First-principles data

titanium monoselenide (Pnma), (001) facet, 12.3 Å thick / DFT-PBEsol / surface energy 1.28 J/m²
ordered Sn$_{0.25}$Si$_{0.75}$ (Fmm2), (010) facet, hydrogen-terminated film, 9.6 Å thick / DFT-PBEsol / ionization energy 4.51 eV
Al$_{2}$InN$_{3}$ (Cmc2$_{1}$) / DFT-PBE / volume 12.2 Å³ per atom
CsRbK$_{2}$Nb$_{4}$O$_{12}$ (I4/mmm) / DFT-r2SCAN (remark: doubtful) / electron effective mass 0.42 electron masses
calcium diazenide (I4/mmm), (100) facet, 5.4 Å thick / DFT-PBEsol / density of states within about 0.2 eV of the Fermi level 0.618 states/eV per atom
YTh$_{3}$ (Pm$\bar{3}$m), (111) facet, 5.7 Å thick / DFT-r2SCAN / work function 3.54 eV
tetraindium tritelluride (R$\bar{3}$m), neutral oxygen interstitial defect, In-rich case, periodic cell with 28 atoms / DFT-PBEsol (remark: doubtful) / formation energy -1.89 eV
ordered Sr$_{0.5}$Ba$_{0.5}$F$_{2}$ (P4/mmm), neutral fluorine-site vacancy, supercell size: 24 atoms / DFT-PBEsol / net spin moment of the cell 1 μB / largest spin moment on one atom 0.028 μB
ordered In$_{0.8}$Al$_{0.2}$As (R3m), (11$\bar{2}$0) facet, 6.4 Å thick / PET-MAD-S 1.6 (machine-learned potential) / surface energy 0.65 J/m²
barium orthotitanate (I4/mmm), (001) facet, 20.2 Å thick / DFT-PBEsol / ionization energy 3.27 eV
In$_{6}$TeSe$_{2}$S$_{3}$ (Cm), free-standing 2D crystal, layer count 2 / r²SCAN+D3(BJ) (remark: doubtful) / electron affinity 4.79 eV
nickel monosilicide (Pmmn), (110) facet, 6.6 Å thick / DFT-r2SCAN (remark: doubtful: it includes the strain energy of another functional's geometry) / surface energy 1.05 J/m²